Calculated properties

HSE06 ΔSCF on r²SCAN geometries predicts that the Cl–Cl complex (Cl<sub>O</sub>–Cl<sub>O</sub>) in alpha-aluminium oxide (space group R-3c, No. 167) (charge +2, atom: Al with 4 O at 1.79 to 1.94 Å and 2 Cl at 2.27 to 2.29 Å, 2.3 Å from the defect) (remark: such values missed their lab check, which had only other elements) has an Al 2p binding energy shift with respect to the pristine bulk of 0.65 eV.